Computed values

- AgTi4 (space group No. 139), +1.5% [100]/[001] shear strain: r2SCAN-L density of states within about 0.2 eV of the Fermi energy 1.297 states/eV per atom, E_strained − E_unstrained 0.765 meV atom⁻¹, shear stress τ 1.015 GPa
- Ag2Te2Se (space group No. 12): PET-MAD-S 1.6 (machine-learned potential) Hill shear modulus 8.18 GPa, polycrystalline Young's modulus (Hill) 23.41 GPa, VRH Poisson's ratio 0.431, longitudinal sound velocity v_l (polycrystalline) 3.137 km s⁻¹, polycrystalline transverse sound velocity 1.093 km s⁻¹, Debye temperature from elastic constants 123.8 K
- RuRh2Pt (space group No. 119), ε_[001] = +1%, uniaxial: rev-vdW-DF2 volume 14.3 A^3/atom
- CuPt4Al5 (space group No. 83): PET-MAD-S 1.6 (machine-learned potential) (remark: doubtful: it relaxed to a cell whose proportions differ from the given one's by over 8%) enthalpy of formation -0.86 eV per atom